compound & case & method & remark & result \\
\hline
Si(100)-(2×1) with the dangling bond of every dimer atom saturated by one H & surface Si atom (bonded to 2 Si, and to O and Cl of the adsorbate; 0.6 Å above the adsorbate-free surface's top heavy atom) beside intact adsorbed MoOCl4, coverage 0.85 per nm² & HSE06 ΔSCF on r²SCAN+rVV10 geometries & its lab check passed, but had no case like this; partly dissociated, with a bond stretched by over 18%; at best metastable, as a reacted form is lower; a bond of the surface opens & Si 2p3/2 core-level binding energy (CLBE, from the surface's pre-adsorption vacuum level, aligned to one measured peak) 105.90 eV; ΔBE(Si 2p3/2) vs. the substrate peak 1.99 eV \\
dried amorphous SiO$_2$ substrate with exposed, strained silicon sites and 1.4 × 10¹⁴ free OH groups per cm² & surface Si atom (bonded to 4 O, and to Cl of the adsorbate; 1.1 Å below the adsorbate-free surface's top heavy atom) beside intact adsorbed HfCp2Cl2, coverage 0.69 per nm² & HSE06 ΔSCF on r²SCAN+rVV10 geometries & its lab check passed, but had no case like this; one small patch, and a learned potential made the glass; the surface is metastable, as it has a lower form & Si 2p3/2 core-level binding energy (CLBE, from the surface's pre-adsorption vacuum level, aligned to one measured peak) 109.18 eV; ΔBE(Si 2p3/2) vs. the substrate peak 0.33 eV \\
bare β-Si3N4(0001) & Si atom (bonded to 2 H and 2 N, and to N of the surface) of intact adsorbed SiH2(NEt2)2, coverage 0.67 per nm² & HSE06 ΔSCF on r²SCAN+rVV10 geometries & its lab check passed, but had no case like this; the surface is metastable, as it has a lower form; partly dissociated, with a bond stretched by over 18%; at best metastable, as a reacted form is lower & Si 2p3/2 core-level binding energy (CLBE, from the surface's pre-adsorption vacuum level, aligned to one measured peak) 106.81 eV; ΔBE(Si 2p3/2) vs. the substrate peak 0.00 eV \\
p(2×2) asymmetric-dimer phase of clean Si$_{0.5}$Ge$_{0.5}$(100) & surface Si atom (bonded to Si and 2 Ge, and to Cl of the adsorbate; 0.7 Å below the adsorbate-free surface's top heavy atom) beside intact adsorbed SiMe3Cl, coverage 0.82 per nm² & PBEsol ΔSCF on r²SCAN+rVV10 geometries & its lab check passed, but had no case like this; one random arrangement of the alloy; at best metastable, as a reacted form is lower & Si 2p3/2 core-level binding energy (CLBE, from the surface's pre-adsorption vacuum level, aligned to one measured peak) 104.91 eV; ΔBE(Si 2p3/2) vs. the substrate peak 0.62 eV \\
bare (001) surface of C54-TiSi$_2$ & surface Si atom (bonded to 2 Si and 3 Ti, and to O of the adsorbate; 0.1 Å below the adsorbate-free surface's top heavy atom) beside reacted W(CO)6 (split into C6O5W (on Si and Ti) and O (on Si and Ti)), coverage 0.64 per nm² & PBEsol ΔSCF on r²SCAN+rVV10 geometries & its lab check passed, but had no case like this; the thin slab distorts; the surface is metastable, as it has a lower form; other products may be lower & BE(Si 2p3/2) relative to the Fermi edge with single-line experimental calibration 99.96 eV; ΔBE(Si 2p3/2) vs. the substrate peak 0.80 eV \\